DFT results

When the (11-20) surface of Cu3VTe3S (space group R3m) (ending in Te (out of CuTe) over Cu (out of CuTe) and CuVTeS) is calculated with r2SCAN meta-GGA, the perpendicular relaxation of the outermost tellurium atoms away from the slab's central plane is 0.01 Å.
When SnI2 (space group P63mc) is calculated with r2SCAN+rVV10, the monolayer electron affinity χ is 3.67 eV, the layer thickness z_max − z_min from atomic coordinates is 3.74 Å, the relaxation strain of the exfoliated layer is 0.0 %, the interlayer spacing in the crystal is 7.05 Å and the d_min (interlayer, atom to atom) is 4.21 Å.
We ran HSE06 hybrid DFT on the random-alloy phase of Mg0.133Zn0.867O (space group P63mc) and found that its computed VBM–CBM gap is 2.83 eV.
We ran r2SCAN with HSE06 band edges on a missing O atom in rock-salt SrO (space group Fm-3m) (remark: further charges may be stable) and found that its ZPL energy for electron capture by the +2 charge state is 2.60 eV, its reorganisation energy λ for electron capture by a centre of charge +2 is 0.80 eV, its average phonon energy ⟨ħω⟩ for electron trapping at a defect of charge +2 is 43 meV, its lower bound on the HR factor for electron capture at charge +2 is 18.5, its classical electron capture barrier ΔE_b (initial charge +2) is 1.00 eV and its emission maximum assuming radiative electron capture by a center of charge +2 is 1.79 eV.
When Ca2PtGa (space group R3m) is calculated with r2SCAN+rVV10, the Pt–Ga nearest-neighbor distance is 2.50 Å, the Ca–Ga nearest-neighbor distance is 3.08 Å and the Ca–Pt nearest-neighbor distance is 3.08 Å.
When a N-for-O substitution adjacent to a Mg-for-Ti substitution in anatase TiO2 (space group I41/amd) is calculated with HSE06 hybrid DFT, the total magnetisation (charge state +2) is 1 Bohr magnetons, the total magnetisation (charge state 0) is 1 Bohr magnetons and the total magnetisation (charge state -3) is 0 Bohr magnetons.
When N on O's site in Nb2MoO8 (space group P1) (site 1a at 0.24 0.58 0.63) is calculated with HSE06 hybrid DFT (remark: further charges may be stable), the (3+/1-) CTL above the VBM is 1.51 eV and the (3+/1-) CTL below the CBM is 1.78 eV.
When a Mg-for-Al substitution in Ca3Al2O6 (space group I4/mmm) is calculated with r2SCAN with HSE06 band edges (remark: further charges may be stable), the (0/1-) CTL above the VBM is 0.60 eV and the (0/1-) CTL below the CBM is 3.61 eV.